Compound & Space group & System & Functional & Result \\
\hline
InGa₂Bi₃ & I4̄m2 & - & revTPSS & density of states within about 0.2 eV of the Fermi level 0.120 states/eV per atom \\
V3Cr & P4/mmm & - & LDA+SOC & density of states within about 0.2 eV of the Fermi level 1.451 states/eV per atom; mean Fermi velocity 3.633 10⁵ m/s \\
Cd₂PtAg & Pmmm & - & optB88-vdW & density of states within about 0.2 eV of the Fermi level 0.338 states/eV per atom; mean Fermi velocity 9.546 10⁵ m/s \\
La₂Ag₄ZnIn₃ & Amm2 & +6.75% shear, axes [100] and [010] & HSE12 & density of states within about 0.2 eV of the Fermi level 0.491 states/eV per atom; energy relative to the unstrained cell 12.97 meV/atom; shear stress 2.291 GPa \\
SrCuGe & I4₁md & - & MS0 & density of states within about 0.2 eV of the Fermi level 0.462 states/eV per atom \\
CaRh₂GaSi & I4mm & - & GGA-PBEsol & density of states within about 0.2 eV of the Fermi level 0.411 states/eV per atom; shear modulus (Hill average) 57.60 GPa; Young's modulus (Hill average) 148.3 GPa; elastic constant C11 187.7 GPa; elastic constant C12 93.96 GPa; elastic constant C13 80.44 GPa \\
FePdP & P4/nmm & - & r2SCAN+SOC & density of states within about 0.2 eV of the Fermi level 0.571 states/eV per atom; largest spin moment on one atom 1.062 μB; largest orbital moment on one atom, in size 0.016 μB \\
NbMoSe₃Te & P3m1 & (0001)-plane biaxial strain: -1% & HISS+SOC & density of states within about 0.2 eV of the Fermi level 0.362 states/eV per atom \\
V₂Pd & P4/nmm & - & SCAN & density of states within about 0.2 eV of the Fermi level 0.875 states/eV per atom \\
Mg₃TaPd₄ & P4/mmm & at the lattice parameters of Mg₃HfPd₄ & HSE & density of states within about 0.2 eV of the Fermi level 0.471 states/eV per atom \\
V₂AlC MAX phase & - & (101̄0)-plane biaxial strain: -1.5% & optPBE-vdW & density of states within about 0.2 eV of the Fermi level 0.578 states/eV per atom; energy relative to the unstrained cell 6.513 meV/atom; mean in-plane stress, positive in tension -5.817 GPa \\
ScAu₅ & F4̄3m & at the lattice parameters of YAu₅ & GGA-PBEsol & density of states within about 0.2 eV of the Fermi level 0.588 states/eV per atom \\
Nb₃WMo₄ & P4/mmm & - & LDA (VWN) & density of states within about 0.2 eV of the Fermi level 0.557 states/eV per atom \\
MgCu₃B & Pm3̄m & - & r²SCAN & density of states within about 0.2 eV of the Fermi level 0.304 states/eV per atom; Drude plasma energy (mean over directions) 5.276 eV; resistivity times mean free path, ρλ (mean over directions) 12.95 10⁻¹⁶ Ω m² \\
WRh₂Al & P4/mmm & - & r2SCAN+rVV10+SOC & density of states within about 0.2 eV of the Fermi level 0.265 states/eV per atom; mean Fermi velocity 6.762 10⁵ m/s \\
Al₃B₂As₄Sb & R3m & - & HSE & density of states within about 0.2 eV of the Fermi level 0.030 states/eV per atom \\